| compound | symmetry | case | functional | remark | result |
|---|---|---|---|---|---|
| wurtzite ZnO with Cd on 33.3% of the cation sites | - | stress-free, one quasi-random Zn32Cd16O48 cell, lowest unconstrained path found for polarization reversal in 48 formula units | r2SCAN+rVV10 | not checked against measurements | ferroelectric switching barrier 55.8 meV per formula unit |
| amorphous InGaZnO4 (cooled at 270 K/ps) | - | O atom (bonded to 1 In, 1 Ga and 2 Zn; to 1 In, 1 Ga and 1 Zn without the defect; 2.94 Å from the defect) at interstitial H (charge -1; as H on metal; nearest metals Ga at 1.6 Å, Ga at 2.2 Å, In at 2.2 Å, Ga at 2.8 Å and Zn at 3.0 Å) | LAK on r2SCAN geometries | such values missed their lab check; a learned potential made the glass; usually not the lowest form at this charge | C_Q (e²qQ/h) of ¹⁷O 3.71 MHz |
| gaseous Ir(Me-amd)3 | - | Me-amd: N,N'-dimethylacetamidinato | PBE0-D3(BJ) | - | d_Ir-N (central atom-ligand bond) 2.060 Å; IAO atomic charge at the Ir centre 0.98 e; Bader charge of the central Ir atom 1.29 e |
| K2Cu5Te5 | Cmcm, No. 63 | r2SCAN-relaxed structure, a < b < c | HSE06 + Boltzmann transport with a constant mean free path | the same calculation in r2SCAN missed its lab check; without dispersion, so weakly bound layers or chains may lie too far apart; may not be converged; so anisotropic that a polycrystal's value can lie far from the mean; numerically unsure, as it hardly conducts in one direction | apparent carrier conc. n_Hall at 295 K (from magnitude of avg. R_H) 0.308 ×10²² cm⁻³ |
| t-phase HfO2 (space group P42/nmc) with 3.12 cation% Sn | - | zero pressure, one Hf31SnO64 SQS | r2SCAN | not checked against measurements; the atoms moved further after the cell was relaxed, which leaves some stress | mean electronic dielectric constant 4.71 |
| AlAs (aluminum arsenide) | - | zinc at an interstitial site, chemical potentials referenced to the elemental phases | rev-vdW-DF2 with HSE06 band edges | a lower state may be missing; not checked against measurements | defect formation energy with E_F halfway between the VBM and CBM 2.16 eV; most stable charge state with the Fermi level at midgap 2 e |
| isolated neutral Ar–Ba diatomic system | - | for the lowest state found, signed by the polarity of the barium end | scalar-relativistic r2SCAN | - | dipole moment function μ(R) at R = 0.25 Å 2.01 D; dipole moment function μ(R) at R = 0.3 Å 0.89 D; dipole moment function μ(R) at R = 0.35 Å 0.49 D; dipole moment function μ(R) at R = 0.4 Å -2.39 D; dipole moment function μ(R) at R = 0.45 Å -4.93 D; dipole moment function μ(R) at R = 0.5 Å -5.37 D |
| aqueous In(OH)2(H2O)-PH2 + H2SO4 reaction (In–P cleavage, InP cluster model) | - | reactants plus 3 explicit H2O, preformed etchant complex conc. 1 M, incoming group attaches to the metal first | ωB97M-V/SMD//B3LYP-D4 | this method missed its lab check; includes the metal's uptake of water; the metal may hold too few waters | ΔG_PC relative to isolated reactants (T = 25 °C) -75.3 kJ mol⁻¹ |
| amorphous InGaZnO_x (In/Ga/Zn molar ratio 2/3/1) | - | Ga atom (neighbours O at 1.83, 1.83 and 1.94 Å; nearest metal Ga at 2.75 Å; 1.85 Å from the defect) with the most spin in its sphere at an O vacancy (charge +1; the missing O was bonded to 2 Ga and 1 Zn; nearest metals Ga at 1.8 Å, Ga at 1.8 Å, Zn at 2.7 Å, Ga at 3.5 Å and Zn at 3.5 Å) | r2SCAN | a learned potential made the glass; this form is never the stable one in HSE06 | s-projected atomic spin population (PAW sphere) 0.045 electrons; α minus β p-electron population in the atom's PAW sphere 0.089 electrons; d contribution to the atomic spin moment inside the PAW sphere 0.016 electrons |
| MeOH adsorbed on bare monoclinic HfO2(001) | - | coverage 0.95 per nm², reacted: split into CH3O (on Hf) and H (on O), 1 O-H bond opened | RPBE-D3//r2SCAN+rVV10 | the surface is metastable, as it has a lower form; other products may be lower | E_ads for reactive adsorption from the gas phase (negative if exothermic) -2.26 eV |
| amorphous In-Zn mixed oxide with a molar In-to-Zn ratio of 1:1 | - | H atom (neighbours In at 1.83 Å (which has 4 O), In at 2.12 Å (5 O); nearest O at 2.71 and 2.72 Å) at an O vacancy holding two H (charge +1; as two H on metals; the missing O was bonded to 2 In and 1 Zn; nearest metals Zn at 1.8 Å, In at 2.1 Å, In at 2.2 Å, In at 3.2 Å and In at 3.4 Å) | r2SCAN | a learned potential made the glass; the structure isn't a minimum in HSE06; this form is never the stable one in HSE06 | ¹H isotropic hyperfine parameter a 100 MHz; principal hyperfine parameter A_ii of ¹H (smallest in magnitude) 98.0 MHz; principal hyperfine parameter A_ii of ¹H (second largest in magnitude) 99.0 MHz; principal hyperfine parameter A_ii of ¹H (largest in magnitude) 103 MHz |
| pristine (100) surface of TiN | - | reaction [C5H9O2]* + Ru(EtCp)2 → EtCp* + [C5H9O2]Ru(EtCp)* (Ru(EtCp)2 = bis(ethylcyclopentadienyl)ruthenium) at a full inhibitor layer of pivalic acid (bound by tBuCOOH → C5H9O2* + ½ H2; 3.9 per nm²), less one molecule per cell,, 1.78 nm² surface unit cell | rev-vdW-DF2//r2SCAN+rVV10 | not checked against measurements; a lower path may exist; a structure isn't fully relaxed; from a constrained structure, not a true saddle; its electronic state is in doubt | ΔE‡ (from the adsorbed state) 7.60 eV |
| 4H-silicon carbide | - | Ru_i migration, path: the lowest for long-range travel within one plane, charge +2 | r2SCAN | not checked against measurements | E_mig 3.31 eV |
| NiAl | Pm-3m | in compression along [100], other stresses relaxed | r2SCAN | - | transverse strain ε_⊥ orthogonal to [010] and the load under an applied compressive strain of 0.8% 0.3 %; transverse strain ε_⊥ orthogonal to [010] and the load under an applied compressive strain of 2% 0.8 %; transverse strain ε_⊥ orthogonal to [010] and the load under an applied compressive strain of 4% 1.6 %; transverse strain ε_⊥ orthogonal to [010] and the load under an applied compressive strain of 6% 2.4 %; transverse strain ε_⊥ orthogonal to [010] and the load under an applied compressive strain of 8% 3.2 %; transverse strain ε_⊥ orthogonal to [010] and the load under an applied compressive strain of 10% 4.0 % |
| AlMe3 adsorbed on GaN(0001), with NH2 on three in four of the top Ga atoms and NH3 on the rest | - | coverage 0.95 per nm², intact | HSE06-D3//r2SCAN+rVV10 | not checked against measurements; the slab has an unscreened polarization field | adsorption energy relative to ½ Al2Me6 -0.65 eV |
| amorphous SiO2 slab bearing 4.1 OH per square nanometer of surface | - | band of the O-H stretch of OH bonded to Si (2 modes per cell) at the reacting site before the step O-H* + SiMe3Cl → O-SiMe3* + HCl, 1.5 nm² supercell | rev-vdW-DF2 | one small patch, and a learned potential made the glass | average interatomic distance in the bonds that stretch 0.970 Å |
| oxidative attack of HO2⁻ on the Si–Si bond of the SiH(SiH3)2–SiH3 cluster model of Si in water | - | 3 extra explicit H2O, [etchant] = 1 M, multistep oxidation pathway | r2SCAN-D4/SMD//B3LYP-D4 | this method missed its lab check | largest free energy barrier at 25 °C measured from the reactants or any preceding minimum 30.6 kJ mol⁻¹; log10 of the Eyring rate constant per bond (s⁻¹) at 25 °C and 1 M etchant 7.4 |
| gas-phase dissociative electron attachment e⁻ + TeMe(NCO) → TeMe⁻ + NCO | - | - | PBE0-D3(BJ)//ωB97X-D3(BJ) | not checked against measurements | minimum energy thermochemically required for the reaction at 0 K 0.96 eV |
| Ta | Im-3m | Ag migration by the vacancy mechanism, on Ta's site, paired with a vacancy of Ta | r2SCAN | - | Bader atomic charge of silver in the transition-state configuration -0.79 e; local magnetic moment on Ag in the transition state 0.0 Bohr magnetons; transition-state relaxation volume -7.4 Å^3; minimum Ag-Ta distance at the transition state 2.82 Å |
| amorphous InGaZnO_x (In/Ga/Zn molar ratio 1/3/6) | - | O atom (bonded to 1 In, 1 Ga and 1 Zn; 1.54 Å from the defect) at interstitial H (charge +1; as a hydroxyl; nearest metals Zn at 2.2 Å, Zn at 2.4 Å, Zn at 2.4 Å, Ga at 2.6 Å and Zn at 2.8 Å) | r2SCAN | such values missed their lab check; a learned potential made the glass; includes a lasting rearrangement of the glass | C_Q (e²qQ/h) of ¹⁷O -3.54 MHz; electric field gradient asymmetry parameter 0.89 |
| gas-phase dissociation styrene⁺ → C8H7 (SMILES [CH]=Cc1ccccc1) + H⁺ | - | - | ωB97M-V//ωB97X-D3(BJ) | not checked against measurements | D(0 K) 9.93 eV |
| AlN(10-10), with one NH2 on each top Al and one H on each top N, after adsorbing 8.6 HCl per nm² | - | surface unit cell of 0.93 nm² | r2SCAN+rVV10 | from a provisional projection | mean ICOHP of the intact Al–N back bonds before modification, for surface Al bonded to 1 Cl of the added atoms -5.41 eV; mean ICOHP of the intact Al–N back bonds after modification, for surface Al bonded to 1 added Cl -5.49 eV |
| interstitial H at an asymmetric Σ75 (3 -4 0)/(2 -11 10) GB in fcc Cu, 52.2° | - | site no. 2 of 151 in order of increasing energy from a machine-learning potential, 1.04 solutes per nm² | PBEsol | not checked against measurements | energy change on moving the solute from its most stable site in bulk Cu to this site (negative if bound) -0.23 eV |
| SiH2N(CH3)2(ads) → N(CH3)2(ads) + SiH2(ads) on HfSi(210) (Si termination, cell axes b < c < a) | - | - | harmonic transition-state theory on optB88-vdW//rev-vdW-DF2 | the same calculation in rev-vdW-DF2 missed its lab check on barriers | decadic logarithm of the forward rate coefficient in s⁻¹ at 200 °C 5.4; decadic logarithm of the forward rate coefficient in s⁻¹ at 300 °C 6.9; decadic logarithm of the forward rate coefficient in s⁻¹ at 400 °C 7.9; log10 of the site-normalized backward rate constant in s⁻¹ at unit coverages, 300 °C 8.1 |